r²SCAN run on MnHgTe2 (R-3m), (11-20) surface, 3.8 Å film finished: net magnetic moment = 1.2 μB per atom
optPBE-vdW run on Mo4AsP3 (#6) finished: formation energy = -0.4 eV per atom
HSE06 run on RuNi2Cu (R3m), (11-20) surface, 6.4 Å film (remark: doubtful: it includes the strain energy of another functional's geometry) finished: surface energy = 1.7 J/m²
MS-PBEl run on Ag2GaAl4 intermetallic (#166), (11-20) surface plane, 7.5 Å slab (remark: doubtful) finished: density of states within about 0.2 eV of the Fermi level = 0.311 states/eV per atom
LDA run on Al3NP2 (#44), substitutional Zn on the Al site (ZnAl) (next to 2 N), 1 out of 27 (remark: doubtful: it includes the strain energy of another functional's geometry) finished: substitution energy = 1.4 eV
r²SCAN run on CaZrO3 (calcium zirconium oxide) (#161) finished: lattice constant a = 5.665 Å, lattice constant c = 14.36 Å, density = 4.476 g/cm³, mean distance to the nearest neighbour = 2.110 Å, shortest distance between two atoms = 2.052 Å [expt.: CaZrO3 (perovskite type, Pnma): density = 4.621 g/cm³ (X-ray cell volume)]
PET-OMat-S (machine-learned potential) run on In2CuAu3Sn3 intermetallic (#156), neutral Au on the In site (AuIn) (4-fold site), supercell size: 36 atoms, reference: pure elements finished: formation energy = 0.2 eV
r²SCAN run on Ba2Zn2PAsO (#8) finished: lattice constant a = 12.14 Å, lattice constant b = 4.074 Å, lattice constant c = 7.426 Å, density = 5.647 g/cm³, mean distance to the nearest neighbour = 2.387 Å, β of the conventional cell = 122.4 °
PBEsol run on BaSr2Zn (P4mm), neutral Ba-on-Sr antisite (12-fold site), 32-atom cell finished: density of states within about 0.4 eV of the Fermi level = 1.069 states/eV per atom
PET-OMAD-S (machine-learned potential) run on Sc12Ga2AlZn intermetallic (#44) finished: volume = 20 Å³ per atom
LDA run on In2TeS, 2D sheet (remark: doubtful) finished: electron affinity = 5.2 eV
mBJ run on InAl3O6 (indium aluminum oxide) (#8) (remark: doubtful) finished: hole mass (harmonic mean over directions) = 2.277 m_e
r2SCAN+D3(BJ) run on GeSeTe (#12), 2D sheet, 1 monolayer finished: cleavage energy = 0.4 J/m²
PBEsol run on CrNi7 (Fm-3m), Pd substituting for Ni (next to 12 Ni), 1 in 28 finished: density of states within about 0.4 eV of the Fermi level = 1.590 states/eV per atom, spin polarisation near the Fermi level = -3.15 %, net spin moment of the cell = 17.52 μB, largest spin moment on one atom = 1.982 μB
r²SCAN run on Sr4Ca3Au2 intermetallic (#12), (010) surface plane, 6.2 Å slab finished: density of states within about 0.2 eV of the Fermi level = 0.942 states/eV per atom
MACE-MPA-0 (machine-learned potential) run on Mg2NiCu intermetallic (#225), (110) surface plane, 4.3 Å slab finished: surface energy = 0.9 J/m²
r²SCAN run on Cd2Hg2Se3Te (#1), substitutional Ga on the Hg site (GaHg) (next to 2 Se and 2 Te), 1 out of 8 finished: substitution energy = -0.2 eV
r²SCAN run on Sc5SiSe4 (I4/m), (100) surface, 12.8 Å film finished: surface energy = 1.0 J/m²
TM run on Ge3SiC (#8), substitutional P on the C site (PC) (next to 3 Ge and 1 Si), 1 out of 6 (remark: doubtful: it includes the strain energy of another functional's geometry) finished: substitution energy = -1.2 eV
r²SCAN run on NiPtO3 (R-3), (11-20) surface, 7.7 Å film (remark: not the ground state) finished: net magnetic moment = 0.3 μB per atom
r²SCAN run on Al2O3 (aluminium oxide) (#194), (10-10) surface plane, 10.5 Å slab finished: surface energy = 1.7 J/m² [expt.: Al2O3 (phase not stated): mean surface energy = 0.905 J/m² (polycrystal)]
r2SCAN+rVV10 run on Mg2Cr2O7 (magnesium chromium oxide) (#12) finished: mean electron effective mass = 1.88 electron masses
r²SCAN run on PdAu2Sn6 (C2/m), (100) surface, 20.2 Å film finished: density of states within about 0.2 eV of the Fermi level = 0.434 states/eV per atom
SCAN run on Cs2ZrI3Cl3 (#42), substitutional Te on the Cl site (TeCl) (site 2 of 2), 8.33% Te substitution (remark: doubtful) finished: calculated widest gap near the Fermi level = 1.046 eV
PBEsol run on MnFe2Co3 intermetallic (#123) finished: calculated band gap = 0.0 eV
HSE06 run on RbHS (rubidium hydrogen sulfide) (#160), neutral interstitial S (S(i)), supercell size: 36 atoms, reference: pure elements (remark: doubtful: it includes the strain energy of another functional's geometry) finished: formation energy = 0.8 eV
HSE06 run on Ga7PAs6 (#160), neutral P on the As site (PAs) (site 4 of 6), 42-atom supercell finished: calculated widest gap near the Fermi level = 1.547 eV, calculated gap between filled and empty levels = 1.547 eV
HSE06 run on Ti2CrIr intermetallic (#123) finished: density of states within about 0.4 eV of the Fermi level = 0.636 states/eV per atom
PBEsol run on HfPtSi2 (hafnium platinum silicide) (#31), (010) surface plane, 17.1 Å slab (remark: doubtful) finished: density of states within about 0.2 eV of the Fermi level = 0.394 states/eV per atom
SCAN+rVV10 run on K2TlPO4 (#44) finished: calculated smallest direct gap = 3.987 eV
PBEsol run on La2CoZnBi (P4/mmm), neutral Bi-on-Co antisite, 30-atom cell, from the pure elements finished: formation energy = 3.0 eV
r²SCAN run on In6AsSb5 (#99), substitutional Sn on the In site (SnIn) (next to 2 In and 8 Sb), 1 out of 12 (remark: doubtful: the result may have an error that comes from the set-up or the analysis) finished: mean distance from the doped site to its 10 nearest neighbours = 3.384 Å